Computed values

formula; symmetry; case; functional; result
ilmenite-type ZnSnO3; R-3, #148; +0.5% biaxial strain in the (10-10) plane; SevenNet-l3i5+D3(BJ) (machine-learned potential); "E_strain 0.391 meV per atom; avg. in-plane stress (+ = tension) 1.059 GPa"
Ni2B; I4/mcm; -1% biaxial strain in the (110) plane; PET-OMat-S (machine-learned potential); "E_strain 2.409 meV per atom; avg. in-plane stress (+ = tension) -4.484 GPa"
MgZn2O3 (magnesium zinc oxide); Imm2, #44; +1% biaxial strain in the (001) plane; rigid-ion Morse (force field); "E_strain 0.510 meV per atom; avg. in-plane stress (+ = tension) 0.662 GPa"
O3-NaCoO2; -; +2.4% uniaxial strain along [1-100]; PET-OMAD-S+D3(BJ) (machine-learned potential); "E_strain 4.588 meV per atom; applied uniaxial stress (σ > 0 for tension) 7.052 GPa"
InGaN2; Pmn21; +2% biaxial strain in the (001) plane, other dimensions held; PET-OMat-S (machine-learned potential); "E_strain 11.40 meV per atom; avg. in-plane stress (+ = tension) 6.298 GPa"
Ga3PAs2; Cm, #8; +1.2% uniaxial strain along [001]; SevenNet-l3i5 (machine-learned potential); "E_strain 0.776 meV per atom; applied uniaxial stress (σ > 0 for tension) 0.925 GPa"
ordered Hf0.25Zr0.75O2; P-42m, #111; -3% biaxial strain in the (110) plane, other dimensions held; PBEsol; "E_strain 29.72 meV per atom; avg. in-plane stress (+ = tension) -14.95 GPa"
Y2PtZn; P4/mmm; +1% biaxial strain in the (001) plane, other dimensions held; SevenNet-l3i5 (machine-learned potential); "E_strain 2.552 meV per atom; avg. in-plane stress (+ = tension) 1.799 GPa"
Bi2RuFeO6 (bismuth ruthenium iron oxide); R3, #146; -1.6% uniaxial strain along [0001]; MACE-MPA-0 (machine-learned potential); "E_strain 0.942 meV per atom; applied uniaxial stress (σ > 0 for tension) -1.439 GPa"
SnSi5Ge6; Pmm2; -1.5% uniaxial strain along [100]; GFN1-xTB (tight binding); "E_strain 1.646 meV per atom; applied uniaxial stress (σ > 0 for tension) -1.495 GPa"
ordered In0.75Ga0.25N; Pm, #6; +0.75% biaxial strain in the (001) plane; CHGNet 0.3.0+D3(BJ) (machine-learned potential); "E_strain 0.702 meV per atom; avg. in-plane stress (+ = tension) 0.983 GPa"
SnSSe; Cm, #8; -1.6% biaxial strain in the (001) plane; PBE+D3(BJ); "E_strain 5.243 meV per atom; avg. in-plane stress (+ = tension) -2.209 GPa"
LiH (lithium hydride); Fm-3m, #225; -2% biaxial strain in the (001) plane; PBEsol; "E_strain 2.043 meV per atom; avg. in-plane stress (+ = tension) -2.178 GPa"
wurtzite CdTe; P63mc, #186; +1.5% uniaxial strain along [1-100], other dimensions held; PBE; "E_strain 1.411 meV per atom; applied uniaxial stress (σ > 0 for tension) 0.819 GPa"
TiCrC2; R-3m; +1.6% biaxial strain in the (0001) plane; PET-MAD-S 1.6 (machine-learned potential); "E_strain 7.648 meV per atom; avg. in-plane stress (+ = tension) 8.126 GPa"
Sr2ZrSnO6 (strontium zirconium tin oxide); I4/m, #87; +2% biaxial strain in the (110) plane, other dimensions held; PET-OMat-S (machine-learned potential); "E_strain 11.93 meV per atom; avg. in-plane stress (+ = tension) 6.522 GPa"